Relaxed structures from a DFT study of interstitial H in amorphous In-Sn oxide (In:Sn = 1:1)

They can include metastable forms and reference structures, such as a clean host or a free molecule. Learned potentials proposed many of the starting structures, and made any amorphous part.

A periodic cell (HIn28O98Sn28, charge -1), relaxed in r2SCAN:
155
Lattice="12.6437 0 0 0 12.6437 0 0 0 12.6437" pbc="T T T"
In 3.111 11.389 0.022
Sn 0.04 0.291 0.137
In 6.864 6.149 0.333
O 10.809 6.633 0.485
In 7.673 9.698 0.588
O 11.138 3.851 0.82
O 1.232 4.319 0.797
Sn 3.324 4.994 0.76
O 2.566 6.824 0.786
O 6.34 8.093 0.975
O 1.218 11.593 1.048
O 10.898 0.462 1.103
In 8.662 0.565 1.214
O 0.481 8.352 1.222
O 3.3 2.914 1.29
O 8.416 5.076 1.387
O 5.209 5.244 1.364
O 3.141 9.697 1.378
In 10.899 8.4 1.579
O 3.951 12.601 1.596
O 6.059 10.575 1.713
O 0.716 1.545 1.811
In 5.235 2.188 1.807
O 6.721 0.762 2.005
O 8.965 2.503 2.131
Sn 4.89 8.975 2.227
Sn 0.959 10.037 2.223
In 11.137 2.115 2.291
In 10.981 5.407 2.305
O 8.891 9.059 2.348
O 11.535 10.242 2.299
Sn 1.545 3.341 2.552
In 2.338 0.422 2.8
In 1.896 7.001 2.832
O 2.744 4.986 2.889
Sn 5.623 12.036 2.988
O 8.88 12.045 2.998
Sn 8.025 3.962 3.22
O 12.496 6.59 3.248
O 3.982 7.416 3.154
O 12.322 3.713 3.254
O 6.011 3.498 3.36
In 5.136 5.57 3.452
O 7.29 5.871 3.614
O 10.038 7.109 3.563
Sn 9.928 10.44 3.568
O 4.702 1.117 3.737
O 6.248 8.444 3.724
O 1.594 8.868 3.706
O 1.469 11.444 3.699
O 4.427 10.479 3.828
O 9.854 4.469 3.928
Sn 8.107 7.761 3.913
O 2.209 2.127 4.014
O 10.672 1.73 4.317
In 8.973 0.545 4.768
O 11.442 9.213 4.765
Sn 2.626 10.201 4.832
O 6.744 12.369 4.845
O 8.65 9.531 4.854
O 10.635 11.733 4.905
O 7.817 2.443 5.022
Sn 11.534 7.212 5.003
Sn 11.267 3.495 5.061
Sn 5.926 1.674 5.288
O 4.716 6.036 5.438
In 5.18 8.041 5.48
O 11.993 5.235 5.668
O 7.486 7.447 5.929
O 0.688 7.328 5.997
O 3.246 8.665 5.999
O 3.237 11.65 6.033
H 4.802 0.534 6.137
In 2.222 2.288 6.088
O 0.084 2.445 6.055
O 2.485 4.348 6.249
Sn 11.695 10.65 6.168
O 1.047 10.149 6.316
In 5.333 11.463 6.479
O 5.982 9.581 6.554
O 4.526 2.599 6.673
O 10.428 7.153 6.727
O 6.8 4.601 6.757
Sn 1.002 5.482 6.806
In 8.056 9.567 6.843
O 9.499 0.574 6.911
O 10.354 3.14 6.873
In 4.605 4.706 6.971
O 12.413 12.272 7.029
Sn 11.427 1.331 7.157
O 6.808 1.41 7.345
In 8.22 3.14 7.297
O 10.168 10.028 7.31
Sn 7.827 6.253 7.444
Sn 1.695 8.475 7.36
O 2.047 1.151 7.748
In 2.016 11.707 7.72
O 2.097 6.656 8.069
O 7.412 11.196 8.08
O 9 4.922 8.245
Sn 10.6 8.344 8.328
O 4.671 12.089 8.398
Sn 8.254 0.302 8.529
O 0.295 4.719 8.489
O 8.371 8.084 8.46
O 12.611 8.996 8.499
Sn 5.044 1.458 8.578
O 2.663 9.731 8.585
In 10.93 4.79 8.824
O 3.997 4.963 8.922
O 6.485 6.292 8.931
O 11.912 1.808 9.004
O 8.709 2.211 9.176
O 5.932 3.122 9.448
O 5.348 8.942 9.403
O 0.971 11.788 9.52
O 10.749 6.77 9.593
In 1.28 1.336 9.751
O 3.535 1.612 9.837
In 2.128 5.318 9.849
In 6.015 11.02 9.844
O 6.628 0.449 9.915
O 9.687 12.451 9.853
O 10.473 9.459 10.018
Sn 6.96 7.896 10.169
Sn 5.516 4.965 10.269
Sn 3.532 9.11 10.259
Sn 0.083 10.146 10.308
In 10.382 1.726 10.468
O 1.51 3.301 10.693
O 2.751 7.326 10.686
O 10.748 4.01 10.811
O 7.408 9.736 10.957
In 6.986 2.21 11.068
O 4.376 10.701 11.189
O 0.616 5.797 11.309
O 5.654 6.717 11.302
O 12.271 8.39 11.323
In 9.71 10.954 11.28
O 8.384 7.027 11.394
Sn 10.328 7.646 11.359
O 1.839 9.686 11.397
O 7.154 4.362 11.549
O 3.811 4.498 11.513
O 11.823 11.444 11.604
O 12.132 1.874 11.678
In 3.368 2.305 11.762
O 1.959 0.6 11.851
Sn 12.587 3.933 11.902
O 8.853 1.956 12.022
Sn 1.289 7.627 12.1
O 5.369 2.036 12.365
In 9.213 3.997 12.457
O 9.789 9.19 12.561
O 8.335 11.605 12.641

A periodic cell (HIn28O98Sn28, charge -1), relaxed in HSE06:
155
Lattice="12.6437 0 0 0 12.6437 0 0 0 12.6437" pbc="T T T"
O 8.354 11.605 0.021
Sn 0.052 0.302 0.122
In 3.131 11.395 0.062
In 6.852 6.187 0.307
O 10.807 6.682 0.512
In 7.668 9.717 0.605
O 11.152 3.892 0.799
O 1.253 4.27 0.761
Sn 3.316 5.002 0.755
O 2.501 6.803 0.789
O 6.341 8.124 0.983
O 10.904 0.486 1.072
O 1.223 11.604 1.06
In 8.658 0.561 1.233
O 0.468 8.398 1.196
O 3.329 2.929 1.292
O 8.404 5.119 1.32
O 5.172 5.361 1.336
O 3.166 9.702 1.384
In 10.901 8.433 1.597
O 3.939 12.601 1.661
O 0.723 1.547 1.793
In 5.249 2.169 1.822
O 6.072 10.579 1.771
O 6.713 0.725 1.999
O 8.957 2.547 2.017
In 11.136 2.153 2.226
Sn 4.901 8.984 2.249
Sn 0.953 10.043 2.224
In 11.04 5.434 2.297
O 11.535 10.251 2.334
O 8.904 9.069 2.375
Sn 1.567 3.33 2.532
In 2.283 0.407 2.794
In 1.912 6.998 2.839
O 2.722 4.986 2.867
Sn 5.618 12.038 3.032
O 8.888 12.067 3.026
Sn 8.049 4.028 3.097
O 6.088 3.581 3.188
O 12.35 3.71 3.223
O 12.509 6.617 3.247
O 3.988 7.423 3.159
In 5.194 5.607 3.42
O 7.332 5.907 3.587
O 10.046 7.107 3.606
Sn 9.917 10.45 3.585
O 6.251 8.416 3.745
O 1.602 8.867 3.685
O 1.475 11.424 3.708
O 4.774 1.166 3.774
O 9.876 4.441 3.837
O 4.412 10.468 3.845
Sn 8.125 7.776 3.94
O 2.213 2.112 4.002
O 10.656 1.742 4.216
In 9.005 0.563 4.782
O 11.427 9.206 4.777
Sn 2.62 10.173 4.835
O 8.648 9.543 4.874
O 10.649 11.733 4.902
O 6.698 12.282 4.881
O 7.767 2.373 5.041
Sn 11.274 3.469 5.011
Sn 11.548 7.213 5.015
Sn 5.938 1.559 5.384
O 4.758 5.999 5.422
In 5.165 8.016 5.481
O 11.996 5.21 5.63
O 7.535 7.424 5.942
O 0.067 2.401 6.016
O 0.713 7.297 5.981
O 3.232 8.637 6.001
In 2.201 2.282 6.081
O 3.218 11.583 6.076
H 4.748 0.481 6.189
Sn 11.673 10.635 6.166
O 2.466 4.33 6.29
O 1.017 10.113 6.31
In 5.293 11.395 6.531
O 5.978 9.531 6.574
O 4.532 2.568 6.71
O 10.318 3.046 6.748
O 6.795 4.592 6.816
Sn 0.972 5.464 6.808
O 10.542 7.166 6.782
O 9.512 0.511 6.917
In 8.048 9.566 6.858
In 4.607 4.672 6.962
O 12.396 12.254 7.014
Sn 11.418 1.319 7.152
In 8.235 3.126 7.25
O 10.162 10.027 7.315
O 6.804 1.386 7.377
Sn 1.679 8.458 7.364
Sn 7.824 6.245 7.464
O 2.03 1.13 7.725
In 1.918 11.691 7.689
O 9.082 4.923 8.114
O 2.037 6.643 8.088
O 7.42 11.183 8.107
Sn 10.598 8.374 8.356
O 4.711 12.085 8.433
Sn 8.259 0.292 8.538
O 0.25 4.713 8.476
O 8.375 8.088 8.463
O 12.605 9.005 8.519
Sn 5.047 1.445 8.598
O 2.64 9.716 8.578
In 10.928 4.887 8.892
O 4.023 5.009 8.913
O 11.918 1.777 8.988
O 6.535 6.287 8.97
O 8.739 2.206 9.111
O 5.334 8.956 9.433
O 5.903 3.107 9.48
O 0.956 11.785 9.517
O 10.701 6.818 9.64
In 1.297 1.333 9.732
O 3.525 1.616 9.832
O 6.649 0.453 9.934
In 2.15 5.331 9.854
In 6.017 11.03 9.877
O 9.676 12.469 9.879
O 10.472 9.49 10.041
Sn 6.95 7.916 10.177
Sn 5.522 4.967 10.272
Sn 3.511 9.132 10.257
Sn 0.085 10.146 10.316
In 10.383 1.747 10.436
O 1.509 3.303 10.661
O 2.749 7.347 10.7
O 10.751 4.015 10.814
O 7.378 9.742 10.98
In 6.957 2.211 11.09
O 4.346 10.716 11.194
O 0.625 5.792 11.297
O 5.654 6.724 11.287
O 12.261 8.389 11.315
In 9.74 10.99 11.31
O 8.372 7.077 11.411
Sn 10.308 7.691 11.396
O 1.823 9.682 11.39
O 7.135 4.364 11.541
O 3.808 4.501 11.512
O 11.845 11.446 11.613
O 12.127 1.883 11.67
In 3.368 2.314 11.757
O 1.962 0.609 11.858
Sn 12.602 3.927 11.878
O 8.843 1.961 11.973
Sn 1.274 7.636 12.092
O 5.351 2.015 12.377
In 9.21 3.961 12.474
O 9.788 9.226 12.586

A periodic cell (HIn28O98Sn28, charge -1), relaxed in r2SCAN:
155
Lattice="12.6437 0 0 0 12.6437 0 0 0 12.6437" pbc="T T T"
O 8.364 11.569 0.004
Sn 0.038 0.253 0.124
In 6.866 6.153 0.257
O 10.891 6.653 0.521
In 7.719 9.639 0.563
O 1.249 4.223 0.72
O 11.159 3.853 0.75
Sn 3.278 5.023 0.781
O 2.467 6.849 0.891
O 6.333 8.078 0.957
O 10.912 0.424 1.089
In 8.682 0.534 1.194
O 0.4 8.544 1.158
O 1.264 11.6 1.167
O 3.347 2.92 1.287
O 5.147 5.445 1.334
O 3.293 9.742 1.281
O 8.412 5.143 1.379
In 10.874 8.421 1.629
In 5.277 2.102 1.699
O 0.713 1.512 1.803
O 6.177 10.519 1.782
O 9.025 2.533 1.924
O 6.783 0.756 2.125
In 11.154 2.122 2.216
Sn 4.914 8.947 2.196
In 11.158 5.399 2.255
O 4.205 0.288 2.4
O 8.914 9.045 2.365
Sn 0.81 10.087 2.359
O 11.45 10.316 2.353
Sn 1.583 3.289 2.506
In 2.218 0.39 2.83
O 2.639 4.978 2.877
O 6.196 3.505 2.998
In 1.945 7.009 2.984
O 8.85 12.057 3.025
Sn 8.176 3.94 3.138
Sn 5.834 11.915 3.108
O 12.382 3.67 3.187
O 12.536 6.71 3.17
O 4.006 7.398 3.333
In 5.421 5.744 3.366
O 10.12 7.136 3.599
O 6.288 8.12 3.679
O 1.726 8.965 3.68
Sn 9.9 10.482 3.655
O 10.004 4.458 3.775
O 4.507 10.311 3.834
O 1.376 11.49 3.827
O 7.453 5.743 3.874
O 2.357 2.145 4.01
Sn 8.218 7.738 3.984
O 10.608 1.729 4.201
H 3.578 4.403 4.345
In 8.881 0.605 4.749
O 4.446 4.507 4.782
O 11.512 9.235 4.812
O 8.549 9.608 4.823
O 7.983 2.604 4.902
Sn 2.701 10.346 4.877
O 6.69 12.353 4.858
Sn 11.308 3.433 4.993
Sn 11.627 7.222 4.994
O 10.617 11.755 5.015
Sn 5.773 2.509 5.093
In 5.102 8.249 5.421
O 12.077 5.192 5.46
O 0.888 7.299 5.803
O 0.048 2.211 5.894
O 7.997 7.42 5.997
O 3.214 8.762 6.01
O 3.498 11.844 5.95
In 2.163 2.238 6.139
Sn 11.706 10.636 6.274
O 2.233 4.359 6.356
O 6.025 9.728 6.431
O 1.151 10.335 6.37
O 5.342 6.501 6.484
In 5.603 11.731 6.549
O 6.478 4.082 6.6
O 9.31 0.785 6.879
O 10.48 3.161 6.862
Sn 0.771 5.553 6.9
O 11.037 6.998 6.938
In 8.026 9.493 6.878
O 4.156 2.506 6.981
In 4.261 4.726 6.96
In 8.302 2.99 7.1
Sn 7.228 5.976 7.093
Sn 11.396 1.287 7.159
O 10.1 9.873 7.211
O 6.58 1.175 7.337
Sn 1.641 8.515 7.302
O 12.009 12.121 7.478
O 1.766 0.975 7.684
O 8.85 4.96 7.673
In 2.45 11.67 7.883
O 1.897 6.708 8.14
O 7.377 11.181 8.107
Sn 10.517 8.301 8.355
O 12.57 9.072 8.378
O 4.58 12.071 8.39
O 0.07 4.719 8.532
Sn 8.132 0.329 8.551
Sn 4.923 1.489 8.602
O 8.385 8.181 8.551
O 2.721 9.608 8.598
In 10.653 4.844 8.684
O 11.856 1.832 8.994
O 3.908 5.029 8.973
O 6.657 6.074 9.004
O 8.59 2.269 9.117
O 5.433 8.862 9.334
O 5.784 3.081 9.544
O 10.605 6.736 9.638
O 1.164 11.717 9.598
In 1.173 1.274 9.699
O 3.384 1.479 9.847
O 9.606 12.492 9.839
In 2.029 5.323 9.852
In 6.044 10.946 9.873
O 6.56 0.391 9.963
O 10.573 9.545 9.977
Sn 7.07 7.825 10.094
Sn 3.628 8.918 10.221
Sn 0.062 10.129 10.215
Sn 5.457 4.958 10.281
In 10.323 1.769 10.416
O 1.476 3.273 10.634
O 10.646 3.992 10.746
O 2.771 7.232 10.787
O 7.428 9.684 10.981
In 6.928 2.176 11.066
O 4.37 10.581 11.121
O 5.656 6.749 11.235
O 12.296 8.322 11.201
In 9.717 10.961 11.241
O 0.578 5.79 11.34
O 1.839 9.609 11.347
Sn 10.363 7.6 11.411
O 8.4 7.01 11.469
O 12.131 1.829 11.638
O 7.075 4.31 11.613
O 3.805 4.468 11.563
O 11.863 11.423 11.585
In 3.303 2.314 11.726
Sn 12.545 3.911 11.82
O 1.987 0.517 11.957
O 8.808 1.909 11.967
Sn 1.258 7.646 12.143
O 5.285 1.829 12.306
In 2.884 11.188 12.421
In 9.167 3.932 12.508
O 9.839 9.185 12.543

A periodic cell (HIn28O98Sn28, charge -1), relaxed in HSE06:
155
Lattice="12.6437 0 0 0 12.6437 0 0 0 12.6437" pbc="T T T"
O 8.416 11.544 0.037
Sn 0.063 0.27 0.133
In 6.855 6.14 0.25
O 10.871 6.653 0.555
In 7.72 9.627 0.563
O 11.168 3.864 0.746
O 1.258 4.181 0.698
Sn 3.273 5.012 0.777
O 2.423 6.816 0.856
O 6.368 8.051 1.007
O 10.932 0.442 1.087
In 8.682 0.525 1.207
O 0.398 8.554 1.174
O 3.379 9.715 1.205
O 1.264 11.581 1.186
O 3.354 2.921 1.287
O 8.38 5.1 1.347
O 5.138 5.427 1.328
In 10.859 8.417 1.643
In 5.272 2.093 1.695
O 0.732 1.5 1.811
O 6.216 10.49 1.832
O 9.033 2.511 1.927
O 6.757 0.722 2.075
In 11.158 2.132 2.209
Sn 4.928 8.939 2.204
In 11.199 5.389 2.265
O 4.196 0.3 2.436
O 8.91 9.031 2.385
Sn 0.742 10.105 2.387
O 11.403 10.312 2.356
Sn 1.593 3.277 2.495
O 2.61 4.981 2.849
In 2.212 0.378 2.858
In 1.933 7.024 2.929
O 6.216 3.48 2.986
O 8.827 12.067 3.047
Sn 8.182 3.935 3.112
Sn 5.816 11.912 3.103
O 12.399 3.665 3.183
O 12.531 6.715 3.19
In 5.43 5.779 3.343
O 3.995 7.395 3.251
O 10.104 7.129 3.643
O 1.728 8.972 3.636
O 10.016 4.434 3.731
O 6.267 8.082 3.738
Sn 9.848 10.472 3.65
O 7.46 5.737 3.838
O 4.485 10.308 3.811
O 1.372 11.477 3.842
O 2.335 2.14 4.013
Sn 8.208 7.718 4.019
O 10.643 1.727 4.193
H 3.584 4.468 4.318
In 8.916 0.621 4.753
O 4.447 4.571 4.757
O 11.516 9.235 4.791
O 8.552 9.574 4.849
O 6.638 12.371 4.848
O 7.999 2.597 4.887
Sn 2.698 10.304 4.869
Sn 11.311 3.437 4.984
Sn 11.611 7.232 5.016
O 10.592 11.735 4.984
Sn 5.805 2.516 5.062
O 12.037 5.204 5.479
In 5.123 8.241 5.493
O 0.856 7.292 5.836
O 0.048 2.257 5.923
O 7.963 7.404 6.028
O 3.202 8.709 5.981
O 3.493 11.772 5.96
In 2.155 2.262 6.139
Sn 11.709 10.646 6.224
O 2.225 4.373 6.358
O 6.05 9.742 6.439
O 1.137 10.285 6.357
O 5.34 6.49 6.533
In 5.599 11.733 6.549
O 6.503 4.085 6.591
O 10.444 3.13 6.81
O 9.314 0.752 6.886
In 4.253 4.722 6.95
Sn 0.754 5.543 6.903
In 8.044 9.496 6.907
O 4.138 2.535 6.998
O 11.003 7.047 6.95
Sn 11.38 1.304 7.149
In 8.3 2.977 7.102
Sn 7.224 5.951 7.114
O 10.134 9.89 7.204
Sn 1.637 8.496 7.31
O 6.587 1.184 7.361
O 12.069 12.16 7.354
O 1.813 0.98 7.672
O 8.85 4.944 7.693
In 2.447 11.664 7.865
O 1.881 6.686 8.146
O 7.379 11.186 8.123
Sn 10.549 8.35 8.383
O 12.607 9.041 8.428
O 4.582 12.105 8.37
O 0.011 4.727 8.509
Sn 8.13 0.329 8.568
Sn 4.91 1.506 8.586
O 8.416 8.242 8.597
O 2.741 9.601 8.565
In 10.628 4.904 8.71
O 11.855 1.794 8.988
O 3.932 5.043 8.972
O 6.685 6.088 9.019
O 8.606 2.259 9.102
O 5.434 8.864 9.351
O 5.778 3.075 9.548
O 1.147 11.721 9.56
In 1.187 1.276 9.662
O 10.596 6.783 9.659
O 3.387 1.489 9.849
In 2.067 5.336 9.871
In 6.047 10.95 9.883
O 9.596 12.506 9.87
O 6.575 0.38 9.981
O 10.628 9.638 9.964
Sn 7.074 7.836 10.107
Sn 3.623 8.938 10.201
Sn 0.065 10.141 10.221
Sn 5.473 4.958 10.278
In 10.327 1.777 10.409
O 1.471 3.274 10.609
O 10.65 4 10.751
O 2.765 7.269 10.781
O 7.376 9.671 11.021
In 6.913 2.173 11.069
O 4.329 10.612 11.068
O 5.669 6.741 11.232
O 12.269 8.329 11.234
O 0.593 5.784 11.333
O 1.817 9.616 11.332
In 9.78 10.992 11.281
Sn 10.356 7.579 11.448
O 8.4 7.013 11.475
O 12.133 1.837 11.642
O 7.063 4.308 11.589
O 3.795 4.474 11.558
O 11.902 11.439 11.606
In 3.3 2.314 11.72
Sn 12.555 3.905 11.806
O 2 0.501 11.977
O 8.798 1.921 11.956
Sn 1.246 7.661 12.131
O 5.276 1.85 12.307
In 2.876 11.166 12.426
In 9.178 3.914 12.506
O 9.838 9.171 12.54

A periodic cell (In28O98Sn28), relaxed in r2SCAN:
154
Lattice="12.6437 0 0 0 12.6437 0 0 0 12.6437" pbc="T T T"
In 3.022 11.191 0.119
O 8.436 11.559 0.145
Sn 0.011 0.167 0.229
In 6.813 6.104 0.282
O 10.765 6.572 0.51
In 7.607 9.641 0.505
O 11.151 3.854 0.797
O 1.276 4.184 0.835
Sn 3.259 5.001 0.787
O 2.462 6.814 0.989
O 3.549 9.38 1.04
O 6.397 7.978 1.056
O 10.864 0.415 1.206
In 8.583 0.619 1.235
O 3.402 2.863 1.283
O 8.326 4.987 1.341
O 0.242 8.491 1.341
O 1.117 11.422 1.349
O 5.223 5.055 1.406
In 5.507 2.625 1.465
In 10.69 8.383 1.596
O 6.505 0.829 1.787
O 0.694 1.508 1.846
O 6.156 10.55 1.777
O 3.779 12.522 1.797
O 11.128 10.371 2.21
In 11.219 2.153 2.252
O 9.069 2.357 2.31
In 11.34 5.41 2.258
Sn 5.005 8.899 2.285
O 8.729 9.052 2.335
Sn 1.727 3.216 2.597
Sn 0.414 10.008 2.681
Sn 5.488 12.093 2.799
In 2.032 0.202 2.852
O 2.814 4.926 2.906
In 2.091 6.982 3.092
O 6.366 3.302 3.225
Sn 8.261 4.001 3.162
O 8.399 12.201 3.238
O 12.519 3.712 3.251
O 0.059 6.589 3.309
O 4.175 7.264 3.436
Sn 9.562 10.602 3.446
O 10.183 7.191 3.524
O 1.939 9.01 3.522
In 5.204 5.384 3.573
O 10.094 4.495 3.8
O 7.38 5.772 3.818
O 6.363 8.451 3.786
O 4.415 10.493 3.769
O 2.428 1.926 3.997
Sn 8.205 7.716 3.974
O 1.124 11.432 4.038
O 10.92 1.765 4.334
O 11.932 9.289 4.517
O 5.665 0.507 4.6
In 9.191 0.762 4.777
O 10.566 11.723 4.758
O 4.637 3.922 4.929
O 8.878 9.448 4.889
Sn 2.672 10.304 4.897
Sn 11.463 3.544 5.047
Sn 11.726 7.293 4.974
O 8.046 2.546 5.097
Sn 5.97 2.456 5.33
In 5.272 8.282 5.549
O 12.047 5.303 5.67
O 0.967 7.3 5.894
O 3.296 11.904 5.935
O 7.76 7.512 5.993
Sn 11.803 10.72 5.981
In 2.307 2.138 6.104
O 0.229 2.485 6.062
O 3.349 8.804 6.071
O 6.192 10.014 6.228
O 2.362 4.281 6.326
O 5.361 6.358 6.309
In 5.4 11.881 6.347
O 1.165 10.192 6.431
O 10.803 7.309 6.721
O 4.388 2.237 6.844
O 6.611 4.018 6.764
O 9.52 0.756 6.943
O 10.582 3.207 6.929
In 4.337 4.621 6.943
Sn 0.966 5.503 6.914
In 8.149 9.585 6.878
O 12.424 12.321 6.875
Sn 7.263 5.966 7.095
O 6.675 1.051 7.183
Sn 11.585 1.383 7.193
In 8.466 3.039 7.225
O 10.322 10.089 7.189
Sn 1.749 8.482 7.416
O 8.94 5.048 7.699
O 1.926 1.083 7.811
In 2.324 11.674 7.863
O 2.107 6.654 8.148
Sn 10.63 8.442 8.326
O 7.55 11.101 8.252
O 4.598 12.031 8.31
Sn 8.232 0.276 8.522
O 8.459 8.263 8.539
O 0.186 4.791 8.576
O 0.053 8.914 8.563
Sn 4.985 1.389 8.664
In 10.774 4.906 8.681
O 2.749 9.661 8.694
O 3.924 4.898 8.955
O 6.611 6.139 8.953
O 11.912 1.72 9.086
O 8.633 2.229 9.169
O 5.858 3.079 9.425
O 5.404 8.865 9.386
O 0.984 11.717 9.501
O 10.701 6.809 9.553
In 1.24 1.213 9.821
In 6.013 10.945 9.809
O 6.57 0.424 9.874
O 3.474 1.39 9.945
In 2.097 5.365 9.948
O 10.627 9.581 10.007
O 9.598 12.511 9.952
Sn 7.093 7.84 10.077
Sn 5.473 4.937 10.251
Sn 0.097 10.101 10.314
Sn 3.616 9.025 10.378
In 10.38 1.739 10.52
O 1.52 3.215 10.72
O 10.723 4.017 10.727
O 2.745 7.31 10.87
In 7.056 2.226 10.95
O 7.398 9.69 10.998
O 4.358 10.729 11.149
O 5.678 6.723 11.239
In 9.734 10.952 11.316
O 8.439 6.908 11.382
Sn 10.378 7.58 11.362
O 12.291 8.324 11.352
O 7.123 4.354 11.511
O 0.636 5.77 11.453
O 1.829 9.681 11.495
O 3.774 4.519 11.553
O 11.844 11.404 11.65
O 12.12 1.816 11.768
In 3.298 2.247 11.795
Sn 12.614 3.877 11.901
O 1.922 0.424 12.019
O 8.843 2.053 12.07
O 5.372 2.087 12.165
In 9.252 4.167 12.326
Sn 1.28 7.726 12.3
O 9.729 9.114 12.499
